Calculated properties

Task: estimate the GGA-PBEsol result for InB2AsBi2 (space group Cm) (remark: doubtful: it includes the strain energy of another functional's geometry).
Answer: E_form 0.51 eV per atom

Q: What does GGA-PBE give for Ba2LaCu3O7 (space group Pmmm) (-3% uniaxial strain along [001], other dimensions held)?
A: The average nearest-neighbor distance is 2.121 Å, the shortest center-to-vertex distance in the Cu coordination polyhedron is 1.856 Å and the distance from Cu to its farthest first-shell neighbor is 2.122 Å.